Simulation summary

[r2SCAN-D4//ωB97X-D3(BJ)] gas-phase dissociative electron attachment e⁻ + LaPhCl2 → LaCl2⁻ + Ph (remark: not checked against measurements): thermochemical threshold energy at 0 K = 1.94 eV
[r2SCAN on HSE06 geometries] wurtzite AlN in P63mc, Si on Al's site next to a vacancy of N, charge -3, spin 1/2, about Cs symmetry, nucleus: Al with 4 N at 1.81 to 1.93 Å, 3.24 Å from the atom with the most spin, mean of 2 alike (remark: the isotropic part lacks core polarization): isotropic ²⁷Al hyperfine coupling a = -5.20 MHz, axial ²⁷Al hyperfine coupling b (A∥ = a + 2b) = 0.23 MHz
[r2SCAN ΔSCF on r2SCAN+rVV10 geometries] F/Si(100)-(2×1) (1 ML, one F per dimer atom), N atom (bonded to 2 C and Ta, and to Si of the surface) of intact adsorbed Ta(NMe2)5, surface coverage 0.85 nm⁻² (remark: not checked against measurements; at best metastable, as a reacted form is lower): core-level N 1s binding-energy shift (relative to N bonded to 2 C and Ta in gaseous Ta(NMe2)5, a mean over 5 such atoms) = 2.22 eV, initial-state part of the N 1s shift (relative to N bonded to 2 C and Ta in gaseous Ta(NMe2)5, a mean over 5 such atoms) = 3.64 eV, final-state (screening) part of the N 1s shift (relative to N bonded to 2 C and Ta in gaseous Ta(NMe2)5, a mean over 5 such atoms) = -1.42 eV
[DD-PBE0 on HSE06 geometries] carbon in Fd-3m, Zn_{C}, charge 0, spin 1, about C2v symmetry, nucleus: Zn with 4 C at 1.78 to 1.84 Å, part of the defect, 1.84 Å from the atom with the most spin (remark: the isotropic part lacks core polarization): isotropic ⁶⁷Zn hyperfine coupling a = -38.1 MHz, axial ⁶⁷Zn hyperfine coupling b (A∥ = a + 2b) = -11.5 MHz
[r2SCAN] TaN in Fm-3m, (110) surface, 15.5 Å slab, a cut that shares one atomic plane's atoms between the two sides, with N outermost on one side and Ta on the other, reconstructed in a cell of 3.11 × 8.79 Å, on the side cut with Ta outermost, for the Ta atom 1.70 Å below the outermost atom (remark: in r2SCAN the structure is unstable, or nearly so, even before it's strained; may depend on the slab's thickness; r2SCAN probably overstates the clean faces' magnetism; the clean faces are a reconstruction, which may need heat to form; the slab may have begun to change phase, so it may depend on the thickness; the slab has begun to turn into another phase): Bader charge = 1.00 e, shortest Ta-N distance = 2.04 Å
[PBEsol] SiO2 (amorphous, surface OH: 4.1 nm⁻²), band of the Si-O stretch of OH bonded to Si (mixed with the motion of the slab's own bonds; the lower in wavenumber of 2 such; 4 modes per cell) at the reacting site before the step O-H* + Hf(NEtMe)4 → O-Hf(NEtMe)3* + HNEtMe, 1.5 nm² per periodic cell (remark: such values missed their lab check in r2SCAN+rVV10; one small patch, and a learned potential made the glass): harmonic wavenumber (intensity-weighted mean) = 944 cm-1
[HSE06 ΔSCF on r2SCAN geometries] monoclinic zirconium(IV) oxide in P2_1/c, Cl_{O}–Ge_{Zr}, charge -1, on the O site with 3 Zr at 2.05 to 2.16 Å, atom: Ge with 4 O at 1.92 to 2.32 Å and 1 Cl at 2.49 Å, part of the defect (remark: such values missed their lab check): core-level Ge 2p binding-energy shift (relative to Ge on Zr's site at charge 0) = -1.87 eV
[rev-vdW-DF2] HCOOH* → HCOO* + H* on Mo(110) already carrying 1.8 × 10¹⁴ CH2CHCHCH2/cm², slab cell with a surface area of 1.12 nm² (remark: this method missed its lab check on clean surfaces' barriers; the layer has a lower arrangement that the search missed): activation barrier from the adsorbed reactant = 0.52 eV, reverse activation barrier from the separately adsorbed products = 1.97 eV, energy of the transition state less that on the clean surface, both relative to the gas = -0.02 eV
[LAK on r2SCAN geometries] indium zinc oxide (amorphous, 5 In per 1 Zn), In atom (bonded to 5 O; 2.57 Å from the defect) at an O vacancy holding two H (charge 0; as two H on metals; the missing O was bonded to 3 In; nearest metals In at 1.8 Å, In at 2.2 Å, In at 2.3 Å, In at 3.1 Å and In at 3.3 Å) (remark: such values missed their lab check, which had only other elements; a learned potential made the glass; includes a lasting rearrangement of the glass): quadrupole coupling C_Q of ¹¹⁵In = -151 MHz
[transition-state theory with Eckart tunneling on ωB97M-V//ωB97X-D3(BJ)] reaction of AlH(CH3)2 with H2 to form AlH2(CH3) and CH4 in the gas phase (remark: this method missed its lab check on rates): log10 of the reaction probability per collision (100 °C, high-pressure limit) = -18.8, log10 of the reaction probability per collision (200 °C, high-pressure limit) = -15.7, log10 of the reaction probability per collision (300 °C, high-pressure limit) = -13.6, log10 of the reaction probability per collision (400 °C, high-pressure limit) = -12.1
[HISS] C substituting for Si close to the interface between Al2O3 and 4H-SiC(0001), 3.4 Å inside 4H-SiC from interface 1, where its Si face (0001) meets Al2O3, site bonded to 4 C (remark: one site in one model; the same calculation in HSE06 missed its lab check): transition level above valence band of 4H-SiC (+1/0) = 0.00 eV
[r2SCAN] Ta2Si in I4/mcm, free-standing 1.17 nm thick (101) film, 18 atomic layers, both faces Ta-terminated and cut 0.34 Å above the next Si layer, 300 K, current along [1-1-1], by projection on atomic spheres: share of the ballistic conductance (layer 13 from the top, Ta) = 7.3 %, share of the ballistic conductance (layer 14 from the top, Si) = 0.4 %, share of the ballistic conductance (layer 15 from the top, Ta) = 5.7 %, share of the ballistic conductance (layer 16 from the top, Ta) = 9.1 %, share of the ballistic conductance (layer 17 from the top, Si) = 1.3 %, share of the ballistic conductance (layer 18 from the top, Ta) = 12.3 %